DFT results

Within r²SCAN, Mg₃La₃Pt₂Pd (space group P-62m, #189) ((0001) plane strained biaxially by +1%) is found to have a cell volume per atom of 23.8 Å3/atom.

Within PBEsol, MoVPt₂Te₈ (space group P2, #3) (remark: doubtful) is found to have a mean density of states in a window of roughly ±0.4 eV centred on E_F of 0.476 states/eV per atom, a spin polarisation near the Fermi level of 0.08 % and a largest local spin magnetic moment μ_spin of 1.395 μB.

Within Stillinger-Weber (force field), Cd3ZnSe4 (space group R3m) is found to have a compression modulus of 57 GPa.

NiGe₂ (space group C2/m, #12) (+3% [100] uniaxial strain) was studied in PBEsol+DMFT, where its max. long-lived d moment (PM state) equals 0.041 μB, its largest instantaneous d-shell moment m_inst equals 0.998 μB and its quasiparticle mass enhancement factor m*/m_b equals 1.116.

Within r2SCAN+D3(BJ), La₂AsN (space group P4/mmm, #123) (+1.2% [110] uniaxial strain) is found to have a cell volume per atom of 24.6 Å3/atom.

Within LAK, ScIrRh₂ (space group P4/mmm, #123) is found to have a cell volume per atom of 15.6 Å3/atom.

Within BEEF-vdW, Li₃CuF₆ (space group R3, #146) is found to have a net spin moment of 0.20 μB/atom.

Within HSE06, Ca2Au2GaSn3 (space group Cm) (at 0.5 GPa) is found to have a mean density of states in a window of roughly ±0.2 eV centred on E_F of 0.284 states/eV per atom.

Within PBEsol, InAl₄N₅ (space group Imm2, #44) is found to have a ΔH_f of -1.17 eV/atom.

V2MoTe6 (space group P-6m2) was studied in r²SCAN, where its net spin moment equals 0.22 μB/atom.

Sc₃Pt₂Ga (space group Immm, #71) was studied in SevenNet-0 (machine-learned potential) (remark: without LO-TO splitting), where its maximum zone-center phonon frequency (no LO-TO splitting) equals 238 cm^-1.

RuGaF6 (space group R-3) was studied in r²SCAN, where its elastic stiffness coefficient c44 equals 66.21 GPa, its largest local spin magnetic moment μ_spin equals 0.734 μB, its Poisson's ratio ν_H in the Hill approximation equals 0.181, its longitudinal wave velocity of the polycrystalline aggregate equals 4.462 km s⁻¹, its transverse acoustic velocity v_T in polycrystalline form equals 2.784 km s⁻¹ and its Debye temperature (elastic) equals 400.1 K.

Within HSEsol, V₅InC₂ (space group Immm, #71) is found to have a calculated band gap E_g of 0.00 eV.

C6H14Fe2N4O4Se2 (space group P-1) was studied in optB88-vdW+U, where its harmonic average of the effective mass of holes over crystal directions equals 2.658 m_e.

MgCd₄Zn₂Te₇ (space group Imm2, #44) was studied in vdW-DF2 (remark: doubtful: it includes the strain energy of another functional's geometry), where its ΔH_f equals -0.50 eV/atom.

NaBiS₂ (space group Fddd, #70) was studied in PBEsol, where its lattice parameter a equals 7.944 Å, its lattice constant b equals 7.949 Å, its cell parameter along the c axis equals 11.61 Å, its ρ_calc equals 5.364 g/cm³ and its mean nearest-neighbor separation equals 2.802 Å.

MgCu₂SnS₄ (space group P-42m, #111) was studied in HSE06, where its ΔH_f equals -0.72 eV/atom.

Pb₂SSe (space group P4/mmm, #123) was studied in LDA (remark: doubtful: it includes the strain energy of another functional's geometry), where its ΔH_f equals -0.54 eV/atom.

Within MACE-MPA-0 (machine-learned potential), Ni2AgAl3 (space group P3m1) is found to have a polycrystalline shear modulus in the Voigt-Reuss-Hill approximation of 36.70 GPa, an isotropic Young's modulus in the Voigt–Reuss–Hill (VRH) scheme of 98.43 GPa, an elastic stiffness coefficient c11 of 138.2 GPa, an elastic stiffness coefficient c12 of 80.84 GPa, an elastic stiffness coefficient c13 of 69.78 GPa and an elastic stiffness coefficient c33 of 226.4 GPa.

MoTiTe₄ (space group P2/m, #10) (cell parameters taken from HfTiTe₄) was studied in HSE06, where its net spin moment equals 0.39 μB/atom.

C₅H₁₀N₁₀S₂ (space group P-1, #2) was studied in r2SCAN+D3(BJ) (remark: doubtful: two programs disagree under rVV10), where its harmonic average of the effective mass of holes over crystal directions equals 7.778 m_e.

Within r²SCAN, Mo₄Co₂NiAg (space group Pmm2, #25) is found to have a ΔH_f of 0.31 eV/atom.

Within HSE06, Ga2Al2NAs3 (space group P-4m2) (+2.25% biaxial strain in the (001) plane, other dimensions held) is found to have a calculated minimum direct energy gap of 1.173 eV and a median photon energy of the optical transitions of 5.074 eV.

SrCaAu₂Si₂ (space group P-3m1, #164) was studied in LDA, where its mean density of states in a window of roughly ±0.2 eV centred on E_F equals 0.665 states/eV per atom.

Within HSE03, Al₂W₂O₇ (space group C2/m, #12) is found to have a mean density of states in a window of roughly ±0.4 eV centred on E_F of 0.164 states/eV per atom.

Ba₂GaNbO₆ (space group P4/mmm, #123) (-0.8% [100] uniaxial strain) was studied in HSE06, where its lowest optical-branch frequency at the BZ center (negative for an imaginary mode) equals -127.2 cm^-1.

Within HSE06, MgCd₅S₆ (space group C222, #21) is found to have a m_e* of 0.19 m_e.

Within PBEsol, WRuIr₂O₈ (space group Cmm2, #35) (+1% [100] uniaxial strain) is found to have a mean density of states in a window of roughly ±0.4 eV centred on E_F of 0.479 states/eV per atom.

Within SCAN, Hf₄ZrS₉Se (space group P3m1, #156) is found to have a harmonic average of the effective mass of holes over crystal directions of 0.320 m_e.

Sc₄CSb₂ (space group I4/mmm, #139) was studied in r²SCAN, where its cell volume per atom equals 20.9 Å3/atom.

LaCo₂Ga (space group P6₃/mmc, #194) (cell parameters taken from LaPd₂Ga) was studied in PBEsol, where its spin polarisation near the Fermi level equals -19.93 % and its largest local spin magnetic moment μ_spin equals 0.651 μB.

LiAg₂TaSe₄ (space group I-4, #82) (-4.5% [100] uniaxial strain) was studied in PBEsol, where its cell volume per atom equals 24.9 Å3/atom.